DFT results

We ran HSE on BaGa2O4 (space group No. 9) and found that its a is 7.466 Å, its b-axis length is 13.54 Å and its unit-cell edge length c is 5.865 Å.
When Pd2NiSe4 (space group Imma) is calculated with HSE, the DOS within ~0.4 eV of E_F is 0.382 states/eV per atom.